Computed values

- F/a-Al₂O₃ at 7.2 F atoms nm⁻², surface Al atom (bonded to 4 O and F, and to O of the adsorbate; 1.8 Å below the adsorbate-free surface's top heavy atom) beside intact adsorbed H2O2, coverage 0.90 × 10¹⁴ cm⁻²: PBEsol ΔSCF on r2SCAN+rVV10 geometries (remark: its lab check passed, but had no case like this; one small patch, and a learned potential made the glass; the surface is metastable, as it has a lower form; its calibration, in a metal, may not carry over; a bond of the surface opens) core-level Al 2p3/2 binding energy (from the vacuum level of the adsorbate-free surface, calibrated to one measured line) 81.56 eV
- AlN(0001) surface with three F atoms per four surface Al atoms, surface Al atom (bonded to F and 3 N; 1.7 Å below the adsorbate-free surface's top heavy atom) beside intact adsorbed EtSH, coverage 1.00 × 10¹⁴ cm⁻²: HSE06 ΔSCF on r2SCAN+rVV10 geometries (remark: its lab check passed, but had no case like this; the slab has an unscreened polarization field; the slab's own field lowers the top's lines by roughly 0.55 eV against the substrate's; its calibration, in a metal, may not carry over; a bond of the surface opens) core-level Al 2p3/2 binding energy (from the vacuum level of the adsorbate-free surface, calibrated to one measured line) 79.65 eV
- clean Al(111), surface Al atom (bonded to 9 Al, and to Sn of the adsorbate; 0.1 Å above the adsorbate-free surface's top heavy atom) beside intact adsorbed Sn(NMe2)4, coverage 0.91 × 10¹⁴ cm⁻²: r2SCAN ΔSCF on r2SCAN+rVV10 geometries (remark: its lab check passed, but had no case like this; partly dissociated, with a bond stretched by over 18%; at best metastable, as a reacted form is lower) core-level Al 2p3/2 binding energy (from the Fermi level, calibrated to one measured line) 72.56 eV, core-level Al 2p3/2 binding-energy shift (relative to the substrate's own line) -0.09 eV, initial-state part of the Al 2p3/2 shift (relative to the substrate's own line) -0.01 eV, final-state (screening) part of the Al 2p3/2 shift (relative to the substrate's own line) -0.08 eV